Computed values

the aqueous cleavage of the Ge-O bond of Ge(OH)2F-OGe(OH)3 (a cluster model of GeO2) by water, 3 further explicit waters, in pure water, associative path
functional: ωB97M-V/SMD//B3LYP-D4
remark: this method missed its lab check
gas-phase electronic part of the Gibbs energy barrier at 25 °C: -44.2 kJ/mol
continuum solvation part of the Gibbs energy barrier at 25 °C: 0.0 kJ/mol
zero-point part of the Gibbs energy barrier at 25 °C: 11.1 kJ/mol
thermal enthalpy part of the Gibbs energy barrier at 25 °C: -4.7 kJ/mol
entropic (-TΔS) part of the Gibbs energy barrier at 25 °C: 57.2 kJ/mol

aqueous cleavage of the B-O bond of B(OH)2-OSi(OH)3 (a cluster model of borosilicate glass) by F⁻ with NH4⁺, explicit solvation by 3 extra waters, 1 molar etchant in preassociated form, associative channel
functional: ωB97M-V/SMD//B3LYP-D4
remark: this method missed its lab check
gas-phase electronic part of the Gibbs energy barrier at 25 °C: 31.2 kJ/mol
continuum solvation part of the Gibbs energy barrier at 25 °C: 35.2 kJ/mol
zero-point part of the Gibbs energy barrier at 25 °C: -6.8 kJ/mol
thermal enthalpy part of the Gibbs energy barrier at 25 °C: 0.4 kJ/mol
entropic (-TΔS) part of the Gibbs energy barrier at 25 °C: -2.0 kJ/mol

cleavage of the Si–N bond of the silicon nitride cluster model SiF3-NH2 by H3PO4 in aqueous solution, associative attack at 1 molar etchant, with 3 more water molecules included explicitly
functional: ωB97M-V/SMD//B3LYP-D4
remark: this method missed its lab check; another path, with a much lower barrier, may be taken instead; ωB97M-V's Si-N barriers are far below those from measured etch rates
gas-phase electronic part of the Gibbs energy barrier at 25 °C: 92.5 kJ/mol
continuum solvation part of the Gibbs energy barrier at 25 °C: -14.5 kJ/mol
zero-point part of the Gibbs energy barrier at 25 °C: -10.0 kJ/mol
thermal enthalpy part of the Gibbs energy barrier at 25 °C: -0.3 kJ/mol
entropic (-TΔS) part of the Gibbs energy barrier at 25 °C: -0.4 kJ/mol

Ge–H bond cleavage in GeF3-H by F⁻ in aqueous solution, associative attack at 1 molar etchant, with 3 more water molecules included explicitly
functional: ωB97M-V/SMD//B3LYP-D4
remark: this method missed its lab check; ωB97M-V's barriers for Ge and SiGe are far above those from measured etch rates
gas-phase electronic part of the Gibbs energy barrier at 25 °C: 109.1 kJ/mol
continuum solvation part of the Gibbs energy barrier at 25 °C: -3.6 kJ/mol
zero-point part of the Gibbs energy barrier at 25 °C: -10.5 kJ/mol
thermal enthalpy part of the Gibbs energy barrier at 25 °C: -1.4 kJ/mol
entropic (-TΔS) part of the Gibbs energy barrier at 25 °C: 2.6 kJ/mol

breaking of the In-N bond in [In(OH)3-NH2]⁻ (a model cluster for InN under alkaline conditions) by H3PO4 in aqueous solution, extra explicit waters: 3, etchant: 1 M, path: new group binds to the metal first
functional: ωB97M-V/SMD//B3LYP-D4
remark: this method missed its lab check; the metal has fewer neighbors than in many solids, so may react far more easily than its film; the metal may hold too few waters; ωB97M-V's barriers on metals are below measured ones
gas-phase electronic part of the Gibbs energy barrier at 25 °C: 29.9 kJ/mol
continuum solvation part of the Gibbs energy barrier at 25 °C: 23.7 kJ/mol
zero-point part of the Gibbs energy barrier at 25 °C: -4.0 kJ/mol
thermal enthalpy part of the Gibbs energy barrier at 25 °C: -0.4 kJ/mol
entropic (-TΔS) part of the Gibbs energy barrier at 25 °C: 0.5 kJ/mol

Ge–O bond-breaking reaction between HF and GeH3-OH with participation of H3O⁺ under aqueous conditions, explicit solvation by 3 extra waters, 1 molar etchant in preassociated form, associative channel
functional: ωB97M-V/SMD//B3LYP-D4
remark: this method missed its lab check; rough, as its top isn't a saddle
gas-phase electronic part of the Gibbs energy barrier at 25 °C: -67.8 kJ/mol
continuum solvation part of the Gibbs energy barrier at 25 °C: 22.6 kJ/mol
zero-point part of the Gibbs energy barrier at 25 °C: 14.6 kJ/mol
thermal enthalpy part of the Gibbs energy barrier at 25 °C: 1.6 kJ/mol
entropic (-TΔS) part of the Gibbs energy barrier at 25 °C: 43.4 kJ/mol

the aqueous cleavage of the Si-O bond of Si(OSiH3)2(SiH3)-OSiH3 (a cluster model of silicon's native oxide) by water, 3 further explicit waters, in pure water, associative path
functional: ωB97M-V/SMD//B3LYP-D4
remark: this method missed its lab check
gas-phase electronic part of the Gibbs energy barrier at 25 °C: 42.1 kJ/mol
continuum solvation part of the Gibbs energy barrier at 25 °C: -11.3 kJ/mol
zero-point part of the Gibbs energy barrier at 25 °C: 5.6 kJ/mol
thermal enthalpy part of the Gibbs energy barrier at 25 °C: -8.3 kJ/mol
entropic (-TΔS) part of the Gibbs energy barrier at 25 °C: 68.6 kJ/mol

breaking of the In-N bond in a cluster model of InN, InCl2(H2O)-NH2, on reaction with H3PO4 in the aqueous phase, extra explicit waters: 3, etchant: 1 M, path: new group binds to the metal first
functional: ωB97M-V/SMD//B3LYP-D4
remark: this method missed its lab check; the metal has fewer neighbors than in many solids, so may react far more easily than its film; the metal may hold too few waters; ωB97M-V's barriers on metals are below measured ones
gas-phase electronic part of the Gibbs energy barrier at 25 °C: 61.0 kJ/mol
continuum solvation part of the Gibbs energy barrier at 25 °C: 10.3 kJ/mol
zero-point part of the Gibbs energy barrier at 25 °C: -4.2 kJ/mol
thermal enthalpy part of the Gibbs energy barrier at 25 °C: -1.7 kJ/mol
entropic (-TΔS) part of the Gibbs energy barrier at 25 °C: 2.8 kJ/mol

Si-N bond breaking by H2O (NH3-assisted, aqueous, Si3N4 cluster model Si(NH2)2(OH)-NHSiH3), associative attack at 1 molar etchant, with 3 more water molecules included explicitly
functional: ωB97M-V/SMD//B3LYP-D4
remark: this method missed its lab check; ωB97M-V's Si-N barriers are far below those from measured etch rates
gas-phase electronic part of the Gibbs energy barrier at 25 °C: -3.8 kJ/mol
continuum solvation part of the Gibbs energy barrier at 25 °C: -9.5 kJ/mol
zero-point part of the Gibbs energy barrier at 25 °C: 10.1 kJ/mol
thermal enthalpy part of the Gibbs energy barrier at 25 °C: -5.8 kJ/mol
entropic (-TΔS) part of the Gibbs energy barrier at 25 °C: 66.4 kJ/mol

Hf silicate Hf-O bond cleavage by H3PO4 (HfF3-OSi(OH)3 cluster, water as solvent), extra explicit waters: 3, etchant: 1 M, path: new group binds to the metal first
functional: ωB97M-V/SMD//B3LYP-D4
remark: this method missed its lab check; rough, as its top isn't a saddle; the metal has fewer neighbors than in many solids, so may react far more easily than its film; the metal may hold too few waters; ωB97M-V's barriers on metals are below measured ones; forms with a further bridge, which can be much lower, were left out
gas-phase electronic part of the Gibbs energy barrier at 25 °C: 40.0 kJ/mol
continuum solvation part of the Gibbs energy barrier at 25 °C: 20.7 kJ/mol
zero-point part of the Gibbs energy barrier at 25 °C: 2.7 kJ/mol
thermal enthalpy part of the Gibbs energy barrier at 25 °C: -1.9 kJ/mol
entropic (-TΔS) part of the Gibbs energy barrier at 25 °C: 3.2 kJ/mol

Si–N bond cleavage in the silicon nitride cluster model Si(NHSiH3)3-NH2 by HF with HCl in aqueous solution, explicit solvation by 3 extra waters, 1 molar etchant in preassociated form, associative channel
functional: ωB97M-V/SMD//B3LYP-D4
remark: this method missed its lab check; ωB97M-V's Si-N barriers are far below those from measured etch rates
gas-phase electronic part of the Gibbs energy barrier at 25 °C: 26.4 kJ/mol
continuum solvation part of the Gibbs energy barrier at 25 °C: 23.8 kJ/mol
zero-point part of the Gibbs energy barrier at 25 °C: -9.8 kJ/mol
thermal enthalpy part of the Gibbs energy barrier at 25 °C: 2.6 kJ/mol
entropic (-TΔS) part of the Gibbs energy barrier at 25 °C: -6.6 kJ/mol

the aqueous cleavage of the Si-O bond of Si(OH)3-OSi(OH)3 (a cluster model of SiO2) by OH⁻, 6 further explicit waters, etchant at 1 mol/L, associative path
functional: ωB97M-V/SMD//B3LYP-D4
remark: this method missed its lab check
gas-phase electronic part of the Gibbs energy barrier at 25 °C: 87.0 kJ/mol
continuum solvation part of the Gibbs energy barrier at 25 °C: -34.3 kJ/mol
zero-point part of the Gibbs energy barrier at 25 °C: 1.3 kJ/mol
thermal enthalpy part of the Gibbs energy barrier at 25 °C: -2.7 kJ/mol
entropic (-TΔS) part of the Gibbs energy barrier at 25 °C: 7.0 kJ/mol